First-principles data

Formula & Symmetry & Case & Theory & Remark & Result \\
\hline
Co1 Pt1 W2 & No. 47 & on the lattice of W2IrPt & LAK & - & density of states within about 0.2 eV of the Fermi energy 0.623 states/eV per atom; average Fermi velocity 4.423 10⁵ m/s; DOS spin polarization near E_F -10.24 %; maximum local spin moment 1.741 Bohr magnetons \\
Ag6 Ca1 La2 & No. 191 & -2.4% uniaxial strain along [11-20] & hybrid DFT (HSE06) & - & density of states within about 0.2 eV of the Fermi energy 0.591 states/eV per atom; E_strained − E_unstrained 0.945 meV/atom; uniaxial stress σ (positive in tension) -0.733 GPa \\
SrAuAs & P-6m2 & +2.4% biaxial strain in the (0001) plane, other dimensions held & DFT (r2SCAN) & - & density of states within about 0.2 eV of the Fermi energy 0.034 states/eV per atom; E_strained − E_unstrained 17.01 meV/atom; mean in-plane stress σ_∥ (positive = tensile) 4.377 GPa \\
Pd3 Si4 & No. 166 & - & DFT-PBEsol & - & density of states within about 0.2 eV of the Fermi energy 0.326 states/eV per atom \\
Ag5 Si2 & No. 2 & - & SG4 & - & density of states within about 0.2 eV of the Fermi energy 0.306 states/eV per atom \\
Ir1 Mo1 O6 Ru1 & No. 156 & -3.6% biaxial strain in the (0001) plane, other dimensions held & hybrid DFT (HSE06) & - & density of states within about 0.2 eV of the Fermi energy 0.184 states/eV per atom; DOS spin polarization near E_F 2.82 %; maximum local spin moment 1.738 Bohr magnetons \\
Ru1 W1 & No. 129 & - & SCAN & - & density of states within about 0.2 eV of the Fermi energy 1.001 states/eV per atom; average Fermi velocity 4.397 10⁵ m/s \\
Cu & Im-3m & - & BEEF-vdW & - & density of states within about 0.2 eV of the Fermi energy 0.315 states/eV per atom; average Fermi velocity 10.97 10⁵ m/s; structural energy difference ΔE relative to the fcc phase 27.94 meV/atom \\
Ca2Pd2Zn & Immm & +3.6% shear strain between [010] and [100] & hybrid DFT (HSE06) & - & density of states within about 0.2 eV of the Fermi energy 0.326 states/eV per atom; E_strained − E_unstrained 3.212 meV/atom; tangential stress 1.319 GPa \\
Al3 Hf3 Pd1 Pt2 & No. 189 & - & hybrid DFT (HSE06) & - & density of states within about 0.2 eV of the Fermi energy 0.192 states/eV per atom \\
Mg2RuGa & P63/mmc & - & LAK & - & density of states within about 0.2 eV of the Fermi energy 0.498 states/eV per atom \\
C1 N4 Ta3 Zr2 & No. 156 & - & DFT (r2SCAN) & - & density of states within about 0.2 eV of the Fermi energy 0.508 states/eV per atom \\
NbS (niobium(II) sulfide) & No. 187 & - & DFT-PBEsol & - & density of states within about 0.2 eV of the Fermi energy 0.595 states/eV per atom; average Fermi velocity 5.864 10⁵ m/s \\
Na2Zn2GeSn & P-6m2 & - & DFT (LDA) & - & density of states within about 0.2 eV of the Fermi energy 0.278 states/eV per atom \\
As1 Co1 Pt1 & No. 216 & - & MS-B86bl & - & density of states within about 0.2 eV of the Fermi energy 0.546 states/eV per atom; average Fermi velocity 5.526 10⁵ m/s; DOS spin polarization near E_F 27.74 %; maximum local spin moment 0.974 Bohr magnetons \\
Ba1 In1 P1 & No. 194 & on the lattice of BaAgP & rev-vdW-DF2 & - & density of states within about 0.2 eV of the Fermi energy 0.333 states/eV per atom \\
Co1 Fe2 Ni1 Pt1 & No. 99 & - & HISS & - & density of states within about 0.2 eV of the Fermi energy 0.271 states/eV per atom; DOS spin polarization near E_F -19.41 %; maximum local spin moment 3.441 Bohr magnetons \\
In4GaAs3Bi2 & Imm2 & on the lattice of In4GaAs3Sb2 & DFT-PBEsol & - & density of states within about 0.2 eV of the Fermi energy 0.501 states/eV per atom \\
Cu1 Ir1 Nb1 W1 & No. 25 & - & MS2 & - & density of states within about 0.2 eV of the Fermi energy 0.610 states/eV per atom; average Fermi velocity 4.268 10⁵ m/s \\
NiCoPd3Al & P-6m2 & - & DFT (r2SCAN) & - & density of states within about 0.2 eV of the Fermi energy 0.597 states/eV per atom; DOS spin polarization near E_F -48.58 %; maximum local spin moment 2.279 Bohr magnetons \\
PtB (platinum monoboride) & No. 166 & - & r2SCAN-L & - & density of states within about 0.2 eV of the Fermi energy 0.180 states/eV per atom; average Fermi velocity 4.010 10⁵ m/s \\
As1 Ca1 Co2 P1 & No. 107 & - & DFT-PBEsol & - & density of states within about 0.2 eV of the Fermi energy 0.570 states/eV per atom; DOS spin polarization near E_F 28.43 %; maximum local spin moment 0.552 Bohr magnetons \\
Y3Ir & Cmcm & on the lattice of Y3Ni & N12 & doubtful: the average over energy may be far from the value at the Fermi level itself, and can even change the other way & density of states within about 0.2 eV of the Fermi energy 1.350 states/eV per atom \\
C2 Cr1 & No. 191 & - & PBEsol+SOC & not the ground state & density of states within about 0.2 eV of the Fermi energy 0.653 states/eV per atom; maximum local spin moment 1.996 Bohr magnetons; largest orbital moment magnitude on any atom 0.004 Bohr magnetons \\